[PW6B95-D3(BJ)//ωB97X-D3(BJ)] bimolecular gas-phase exchange Si(CH2CH3)3(CH3) + Zn(C2H5)2 → Si(CH2CH3)4 + Zn(C2H5)(CH3) (remark: not checked against measurements): ΔH of reaction at 298 K = -9.7 kJ/mol
[r2SCAN-D4//ωB97X-D3(BJ)] the gas-phase protolysis SiF3CH3 + HF → SiF4 + CH4: ΔH of reaction at 298 K = -132.4 kJ/mol